Calculated properties

orthorhombic BAlPSb (space group Pmm2, orthorhombic) was studied in DFT-PBE, where its D(E) averaged from about 0.2 eV below to about 0.2 eV above E_F equals 0.290 states/eV per atom and its average Fermi velocity equals 5.128 10⁵ m/s.
Within DFT-PBE, monoclinic ZrMo3N4 (space group P2/m, monoclinic) is found to have a ΔH_f of -0.66 eV/atom.
Within DFT-PBE, a sheet of ReSSe is found to have an electron work function of 4.22 eV.
Within DFT-PBEsol, Sc2InGaO6 (space group P-3m1) is found to have an a-axis length of 3.360 Å, a unit-cell parameter c of 12.38 Å, a mass per unit volume of 5.082 g/cc, a nearest-neighbor distance averaged over all atoms of 2.057 Å, a shortest bond length from O to its first coordination sphere of 1.940 Å and a longest O bond length in the first coordination shell of 2.210 Å.
InGaPAs (space group P-4m2) (-2.4% biaxial strain in the (110) plane) was studied in PET-OMat-S (machine-learned potential) (remark: without LO-TO splitting), where its highest phonon wavenumber at q = 0 (without LO–TO splitting) equals 335 cm-1.
Within WC, orthorhombic SrBi (space group Cmcm, orthorhombic) is found to have a D(E) averaged from about 0.2 eV below to about 0.2 eV above E_F of 0.735 states/eV per atom and an average Fermi velocity of 3.976 10⁵ m/s.
Within DFT-PBEsol, trigonal Lu2InGaO6 (space group P-3m1, trigonal) is found to have a computed electronic band gap of 1.22 eV.
Within DFT-PBE, tetragonal BaCu2O2 (space group I41/amd, tetragonal) is found to have a computed E_g^dir of 1.423 eV.